An N atom (in C2H6N; bonded to 2 C, and to Hf of the surface) of the adsorbed product of the step HfCp(NMe2)3 → Hf(C5H5)(NMe2)2* + NMe2* on bare monoclinic HfO2(-111) (coverage 0.76 per nm²) was studied in r2SCAN+rVV10 (remark: the product may have lower forms), where its N-C bond distance equals 1.45 angstrom, its bond length between adsorbate N and surface Hf equals 2.08 angstrom and its height z (z = 0 at the top heavy atom of the adsorbate-free surface) equals 1.3 angstrom.
Within r2SCAN+rVV10, an N atom (in C4H15HfN2O3Si; bonded to 2 C and Si) of the adsorbed product of the step Hf-O-H* + SiH(NMe2)3 → Hf-O-SiH(NMe2)2* + HNMe2 (earlier: HfCl4 binds at O-H and loses Cl as HCl, then H2O replaces the grafted group's Cl with OH, releasing HCl (three times)) on α-cristobalite SiO2(101) with 4.9 single silanols per nm² (coverage 0.61 per nm²) (remark: the product may have lower forms) is found to have a N-C bond distance of 1.45 angstrom, a N-Si bond distance of 1.69 angstrom and a height z (z = 0 at the top heavy atom of the adsorbate-free surface) of 2.5 angstrom.
An N atom (in C9H17N2Zr; bonded to 2 C and Zr, and to Mo of the surface) of reacted ZrCp(NMe2)3 (split into C9H17N2Zr (on Mo and O) and C2H6N (on Mo)) on Mo(110), with half a layer of O in threefold hollows (2×1) (coverage 0.89 per nm²) was studied in r2SCAN+rVV10 (remark: other products may be lower), where its N-C bond distance equals 1.48 angstrom, its N-Zr bond distance equals 2.23 angstrom, its bond length between adsorbate N and surface Mo equals 2.45 angstrom and its height z (z = 0 at the top heavy atom of the adsorbate-free surface) equals 1.5 angstrom.
Within PBEsol at r2SCAN's lattice, a nitrogen interstitial (N_i) in 3C-carborundum (3C polytype, charge +2, C2v symmetry) is found to have a N–C bond length at the defect of 1.281 angstrom.